Computed values

compound; system; method; remark; result
the reaction O3* → O2* + O* on Ir(111) precovered with 2.9 PF3 per nm²; 1.03 nm² cell; harmonic transition-state theory on rev-vdW-DF2; "this method missed its lab check on clean surfaces' barriers; a stray imaginary mode, so a lower structure may lie near; an adsorbed state may be short-lived; it may split as it lands; no saddle, as the path falls straight to the products"; "base-10 logarithm of the forward reaction rate constant in s⁻¹ at 200 °C 12.4; base-10 logarithm of the forward reaction rate constant in s⁻¹ at 300 °C 12.3; base-10 logarithm of the forward reaction rate constant in s⁻¹ at 400 °C 12.3"
the reaction O2* → 2 O* on Rh(211) precovered with 1.7 hfac per nm²; 1.78 nm² cell, hfac: hexafluoroacetylacetonate; harmonic transition-state theory on rev-vdW-DF2; "this method missed its lab check on clean surfaces' barriers; the layer has a lower arrangement that the search missed; the search may have missed a lower arrangement of the layer"; "base-10 logarithm of the forward reaction rate constant in s⁻¹ at 200 °C 10.8; base-10 logarithm of the forward reaction rate constant in s⁻¹ at 300 °C 11.2; base-10 logarithm of the forward reaction rate constant in s⁻¹ at 400 °C 11.5; log10 of the site-normalized backward rate constant in s⁻¹ at unit coverages, 300 °C -11.4"
reaction Ru(acac)3* → Ru(acac)2* + acac* on Al-terminated RuAl(100) precovered with 2.5 CH3 per nm²; 1.61 nm² cell, acac: acetylacetonate; harmonic transition-state theory on r2SCAN+rVV10//rev-vdW-DF2; "the same calculation in rev-vdW-DF2 missed its lab check on clean surfaces' barriers; DFT didn't follow the whole path; may be too fast, as any rise to the separated fragments isn't counted"; "base-10 logarithm of the forward reaction rate constant in s⁻¹ at 200 °C 10.8; base-10 logarithm of the forward reaction rate constant in s⁻¹ at 300 °C 11.1; base-10 logarithm of the forward reaction rate constant in s⁻¹ at 400 °C 11.3"
the reaction Mo(cyclo[CCHCHCHCH])(CH2CHCH2)(CO)2* → Mo(CH2CHCH2)(CO)2* + cyclo[CCHCHCHCH]* on Mo(321); -; harmonic transition-state theory on RPBE//rev-vdW-DF2; "an adsorbate's ring lies on the surface, and has nearly left its metal; the saddle has no imaginary mode on a rigid slab"; "base-10 logarithm of the forward reaction rate constant in s⁻¹ at 200 °C 8.6; base-10 logarithm of the forward reaction rate constant in s⁻¹ at 300 °C 9.4; base-10 logarithm of the forward reaction rate constant in s⁻¹ at 400 °C 9.9"
the reaction Ru(cyclo[CH2CHCHCHCHCH])* → Ru* + cyclo[CH2CHCHCHCHCH]* on Ru(10-15); -; harmonic transition-state theory on RPBE//rev-vdW-DF2; "an adsorbate's ring lies on the surface, and has nearly left its metal; DFT didn't follow the whole path"; "base-10 logarithm of the forward reaction rate constant in s⁻¹ at 200 °C -2.4; base-10 logarithm of the forward reaction rate constant in s⁻¹ at 300 °C 0.2; base-10 logarithm of the forward reaction rate constant in s⁻¹ at 400 °C 2.1"